optB88-vdW//rev-vdW-DF2 run on SiH3CH3 adsorbed on Si-terminated TaSi2(10-12) precovered with 3.9 N(CH3)2 per nm², 1.53 nm² cell (remark: a rough estimate, and no saddle) finished: penetration barrier through the adlayer, relative to the gas-phase molecule = 0.14 eV
r2SCAN ΔSCF on r2SCAN+rVV10 geometries run on bare Cu(111), C atom (in C6H6N; bonded to H and 2 C, and to Cu of the surface) of the adsorbed product of the step aniline → NHPh* + H* (aniline dissociates at a bond to H), coverage 1.14 per nm² (remark: not checked against measurements; the product may have lower forms) finished: core-level C 1s binding-energy shift (relative to C bonded to H and 2 C in gaseous aniline, C-C 1.39 to 1.40 Å, after adding the adsorbate-free surface's work function) = -0.74 eV, initial-state part of the C 1s shift (relative to C bonded to H and 2 C in gaseous aniline, C-C 1.39 to 1.40 Å, after adding the adsorbate-free surface's work function) = 1.71 eV, final-state (screening) part of the C 1s shift (relative to C bonded to H and 2 C in gaseous aniline, C-C 1.39 to 1.40 Å, after adding the adsorbate-free surface's work function) = -2.45 eV
HSE06 ΔSCF on r2SCAN geometries run on amorphous In-Ga-O with In:Ga = 1:5, Ga atom (with a share of the trapped electrons; neighbours O at 1.94, 1.98, 2.04 and 2.10 Å; nearest metal Ga at 2.55 Å; 1.72 Å from the defect) at an O vacancy (charge 0; the missing O was bonded to 3 Ga; nearest metals Ga at 1.4 Å, Ga at 1.7 Å, Ga at 2.8 Å, Ga at 3.1 Å and Ga at 3.3 Å) (remark: not checked against measurements; a learned potential made the glass; includes a lasting rearrangement of the glass) finished: XPS chemical shift ΔEb of the Ga 2p level relative to its mean in the defect-free film = -0.32 eV
LC-ωPBE-D3(BJ)/SMD//B3LYP-D4 with no outer waters run on aqueous conversion of [As(C3H3O4)2(OH)4]⁻ (octahedral, singlet, ligand bound by 2 carboxyl O, protonated at carboxyl O ×2) to [As(C3H2O4)(C3H3O4)(OH)3]⁻ (octahedral, singlet, ligand bound by 3 carboxyl O, protonated at carboxyl O), balanced by liquid water; ligand, in any protonation state: malonate (remark: not checked against measurements) finished: standard Gibbs energy change at 25 °C = -24.9 kJ/mol
LAK on r2SCAN geometries run on amorphous In-Ga-Zn oxide (In:Ga:Zn = 1:3:6), O atom (bonded to 1 In, 2 Ga and 1 Zn; 4.00 Å from the defect) at an O vacancy holding two H (charge +2; as one H on metal and a hydroxyl; the missing O was bonded to 3 In and 1 Zn; nearest metals In at 2.2 Å, In at 2.4 Å, Zn at 2.5 Å, In at 3.1 Å and In at 3.2 Å) (remark: such values missed their lab check; a learned potential made the glass) finished: ¹⁷O quadrupolar coupling constant C_Q = -1.22 MHz
RPBE ΔSCF on r2SCAN+rVV10 geometries run on bare Al(111) slab, C atom (in CH3; bonded to 3 H, and to Al of the surface) of the adsorbed product of the step Pt(MeCp)Me3 → Pt(MeCp)Me2* + Me*, coverage 0.91 per nm² (remark: its lab check passed, but had no case like this; the product may have lower forms) finished: C 1s BE (vs. EF, one-point calibration to experiment) = 283.14 eV
HSE06 hybrid DFT run on H_i close to the Si(001)–HfO2 boundary, 0.6 Å into the amorphous HfO2 from interface 2, the lower (001) face of Si against HfO2, bonded to 1 O at charge +1, bonded to 1 Si at charge -1 (remark: one site in one model; this method missed its lab check) finished: 29Si isotropic hyperfine interaction at the main spin-bearing atom, charge state 0 = -111.1 MHz
r2SCAN with half a core hole run on amorphous In-Ga-O with In:Ga = 2:1, O atom (neighbours Ga at 1.84 Å (which has 4 O), Ga at 2.05 Å (5 O), In at 2.21 Å (6 O), In at 2.43 Å (6 O); 2.68 Å from the defect) at an O vacancy (charge 0; the missing O was bonded to 1 In and 2 Ga; nearest metals Ga at 1.5 Å, In at 2.1 Å, Ga at 2.1 Å, In at 3.0 Å and In at 3.5 Å) (remark: such values missed their lab check; a learned potential made the glass) finished: O K-edge XAS onset shift vs. the same atom in the defect-free structure = -0.28 eV, O K-edge NEXAFS centroid shift referenced to the same atom without the defect = -0.04 eV
harmonic transition-state theory on optB88-vdW//rev-vdW-DF2 run on reaction Ru(Me-amd)2(CO)2* → Ru(Me-amd)(CO)2* + Me-amd* on Al-terminated RuAl(100) precovered with 1.9 Me-amd per nm², 1.61 nm² cell, Me-amd: N,N'-dimethylacetamidinate (remark: the same calculation in rev-vdW-DF2 missed its lab check on clean surfaces' barriers; any barrier to entering the layer is left out; DFT didn't follow the whole path; may be too fast, as any rise to the separated fragments isn't counted) finished: log10(reaction probability per collision from the gas) at 300 °C, site blocking by the layer ignored = 0.0
DD-r2SCAN run on ordered Hf0.5Zr0.5O2 (space group No. 7), S-on-O substitution (SO), on the O site with 2 Hf + 2 Zr neighbours at a mean 2.19 Å, net spin 0 μB at charge +6 and 1 μB at charge +5 (remark: it has rearranged away from the named sites; one charge is never the lowest (negative U); an unsure charge correction; a lower structure may be missing; the host also self-traps holes; such barriers missed their lab check, and real ones can be far lower) finished: Eb,p (classical, CC diagram, q = +5 before capture) = 0.11 eV, ΔEb for h⁺ capture (Marcus), initial charge state +5 = 0.19 eV
RPBE run on an O vacancy near the interface of amorphous ZrO2 on amorphous Al2O3, 5.4 Å into the amorphous ZrO2 from interface 1, total charge 0, reaction: the O vacancy + H2 → 2 H on its cations (remark: one path at one site in one model; the start was held apart, and is no minimum; the H2 is bound to the site; a doubtful saddle; no saddle lies above both ends; the climb out of an intermediate well exceeds this barrier; more than one step, with one saddle converged; not checked against measurements) finished: ΔE‡ (forward) = 0.00 eV
r2SCAN meta-GGA run on monoclinic HfO2 (space group P21/c), Nb on Hf's site, in its lowest form at each charge (remark: not checked against measurements) finished: relaxation volume in charge state 0 = -0.9 Å3
r2SCAN+rVV10//rev-vdW-DF2 run on Rh(acac)(cod) adsorbed on Rh(211) precovered with 7.9 O per nm², 1.78 nm² cell, acac: acetylacetonate, cod: 1,5-cyclooctadiene (remark: the same calculation in rev-vdW-DF2 missed its lab check on clean surfaces; the surface itself rearranges; the slab's lower magnetic state isn't used) finished: adsorption energy ΔE_ads (exothermic negative) = -2.08 eV
ωB97M-V/SMD//B3LYP-D4 run on Si–Ge bond cleavage in Si(GeH3)(OH)2-GeH3 (a cluster model of SiGe) by F⁻ in aqueous solution, 4 further explicit waters, etchant at 1 mol/L, associative path (remark: this method missed its lab check) finished: ΔE_elec of the reactant complex vs. separated reactants = -57.6 kJ/mol, Eel(TS1, Si-F formation) − Eel(separated reactants) = -38.6 kJ/mol, electronic energy of formation of the first intermediate (adduct) from the isolated reactants = -53.4 kJ/mol, electronic energy ΔE of the second TS (rupture of the Si–Ge bond) measured from the separated reactants = -43.6 kJ/mol, electronic energy of the bond-cleaved second intermediate (new substituent at the center) measured from the reactants at infinite separation = -65.7 kJ/mol, ΔE(TS3, H transfer) relative to isolated reactants = -40.2 kJ/mol
r2SCAN+rVV10//rev-vdW-DF2 run on N(CH3)2(ads) → CH3NCH2(ads) + H(ads) on tetragonal MoSi2(110) (Mo/Si termination) (remark: not checked against measurements) finished: surface reaction energy ΔE, each adsorbate in its own cell = -0.47 eV
rev-vdW-DF2 run on bare GaN(10-10) surface, ordered monolayer of the amine C18H39N (R-NH2 → RNH2*, R = octadecyl), 2.43 molecules per nm², 2 per cell (remark: protons moved, so the layer isn't quite the equation's product) finished: number of gauche defects in the chains = 0 per cell, average number of molecule–surface bonds = 1 per molecule, avg. bond length, adsorbate N to substrate Ga = 1.88 Å